formula & space group & system & functional & result \\
\hline
ordered W0.5Mo0.5Te2 & Pmma, No. 51 & +1% uniaxial strain parallel to [001] & rVV10 & energy difference ΔE with respect to the unstrained lattice 0.879 meV/atom; stress along the uniaxial loading direction (positive for tension) 1.047 GPa \\
wurtzite InN & - & under biaxial strain of +1.5% in the (10-10) plane, other dimensions fixed & PET-OMat-S (machine-learned potential) & energy difference ΔE with respect to the unstrained lattice 5.968 meV/atom; mean in-plane stress σ_∥ (positive = tensile) 3.853 GPa \\
InAlCO & P3m1 & +1.2% biaxial strain in the (0001) plane & PET-OMAD-S (machine-learned potential) & energy difference ΔE with respect to the unstrained lattice 2.687 meV/atom; mean in-plane stress σ_∥ (positive = tensile) 2.517 GPa \\
TaW2Mo3 & Pm & +1.5% uniaxial strain along [100] & EAM (force field) & energy difference ΔE with respect to the unstrained lattice 3.449 meV/atom; stress along the uniaxial loading direction (positive for tension) 4.523 GPa \\
Sr2Cu3InO7 & Pmmm & +1% uniaxial strain along [001] & PET-MAD-S 1.6 (machine-learned potential) & energy difference ΔE with respect to the unstrained lattice 0.604 meV/atom; stress along the uniaxial loading direction (positive for tension) 1.583 GPa \\
PtS & P42/mmc & -1.5% biaxial strain in the (100) plane & rev-vdW-DF2 & energy difference ΔE with respect to the unstrained lattice 8.051 meV/atom; mean in-plane stress σ_∥ (positive = tensile) -4.744 GPa \\
ordered InP0.25As0.5Sb0.25 & Pm, No. 6 & -1% uniaxial strain parallel to [010] & MACE-MPA-0 (machine-learned potential) & energy difference ΔE with respect to the unstrained lattice 0.515 meV/atom; stress along the uniaxial loading direction (positive for tension) -0.550 GPa \\
AsBa2Br2Cs & P-6m2, No. 187 & under biaxial strain of +1.5% in the (0001) plane, other dimensions fixed & PET-OMAD-S+D3(BJ) (machine-learned potential) & energy difference ΔE with respect to the unstrained lattice 3.262 meV/atom; mean in-plane stress σ_∥ (positive = tensile) 0.881 GPa \\
Pt3S2Se4 & P-3m1 & +1.5% uniaxial strain along [11-20], other dimensions held & PBE+D3(BJ) & energy difference ΔE with respect to the unstrained lattice 2.607 meV/atom; stress along the uniaxial loading direction (positive for tension) 2.926 GPa \\
cubic K2SnBr6 & Fm-3m & -0.5% biaxial strain in the (110) plane & PET-MAD-S 1.6 (machine-learned potential) & energy difference ΔE with respect to the unstrained lattice 0.150 meV/atom; mean in-plane stress σ_∥ (positive = tensile) -0.148 GPa \\
ordered In0.5Al0.5N & P3m1, No. 156 & +3% strain along [0001], no Poisson relaxation & PBEsol & energy difference ΔE with respect to the unstrained lattice 10.55 meV/atom; stress along the uniaxial loading direction (positive for tension) 8.854 GPa \\
TiSiO4 & Cmmm & -0.8% biaxial strain in the (010) plane & PBE & energy difference ΔE with respect to the unstrained lattice 3.023 meV/atom; mean in-plane stress σ_∥ (positive = tensile) -6.061 GPa \\
HfIrSi4Ti2 & Pm, No. 6 & under biaxial strain of +2.4% in the (001) plane, other dimensions fixed & MACE-MPA-0 (machine-learned potential) & energy difference ΔE with respect to the unstrained lattice 15.71 meV/atom; mean in-plane stress σ_∥ (positive = tensile) 6.564 GPa \\
Se2Sn3Te & P-3m1, No. 164 & (0001) in-plane biaxial strain of -1.5% & SevenNet-0 (machine-learned potential) & energy difference ΔE with respect to the unstrained lattice 1.755 meV/atom; mean in-plane stress σ_∥ (positive = tensile) -0.656 GPa \\
zinc-blende SiGe & F-43m & +1.8% shear strain between [110] and [001] & r²SCAN & energy difference ΔE with respect to the unstrained lattice 1.661 meV/atom; shearing stress 1.385 GPa \\
N2OSi2 & Cmc21, No. 36 & (001) in-plane biaxial strain of -2.4% & PBE & energy difference ΔE with respect to the unstrained lattice 13.96 meV/atom; mean in-plane stress σ_∥ (positive = tensile) -7.029 GPa \\
S4Se2Sn2Ti & P-3m1, No. 164 & (0001) in-plane biaxial strain of +0.8% & PBE+D3(BJ) & energy difference ΔE with respect to the unstrained lattice 1.180 meV/atom; mean in-plane stress σ_∥ (positive = tensile) 1.127 GPa \\
GaIn5N6 & P3m1, No. 156 & -1% uniaxial strain parallel to [0001] & GFN1-xTB (tight binding) & energy difference ΔE with respect to the unstrained lattice 0.577 meV/atom; stress along the uniaxial loading direction (positive for tension) -1.104 GPa \\
ordered In0.4Ga0.4Al0.2As & Imm2, No. 44 & (001) in-plane biaxial strain of +3.6% & PET-MAD-S 1.6 (machine-learned potential) & energy difference ΔE with respect to the unstrained lattice 17.25 meV/atom; mean in-plane stress σ_∥ (positive = tensile) 3.023 GPa \\
ordered Ga0.5Al0.5As & P3m1, No. 156 & (0001) in-plane biaxial strain of +1.2% & CHGNet 0.3.0 (machine-learned potential) & energy difference ΔE with respect to the unstrained lattice 1.369 meV/atom; mean in-plane stress σ_∥ (positive = tensile) 0.634 GPa \\
Al6MoTi & P4/mmm, No. 123 & (001) in-plane biaxial strain of -3.6% & EAM (force field) & energy difference ΔE with respect to the unstrained lattice 11.36 meV/atom; mean in-plane stress σ_∥ (positive = tensile) -3.106 GPa \\
Mg5ZnO6 & C2/m & +2.4% biaxial strain in the (001) plane, other dimensions held & PET-OMAD-S (machine-learned potential) & energy difference ΔE with respect to the unstrained lattice 11.97 meV/atom; mean in-plane stress σ_∥ (positive = tensile) 7.798 GPa \\
stannite CdCu2Se4Sn & I-42m, No. 121 & (001) in-plane biaxial strain of -0.5% & LDA & energy difference ΔE with respect to the unstrained lattice 0.256 meV/atom; mean in-plane stress σ_∥ (positive = tensile) -0.349 GPa \\
Al3N7Sc4 & Immm, No. 71 & under biaxial strain of +2.4% in the (001) plane, other dimensions fixed & MACE-MPA-0 (machine-learned potential) & energy difference ΔE with respect to the unstrained lattice 18.75 meV/atom; mean in-plane stress σ_∥ (positive = tensile) 11.51 GPa \\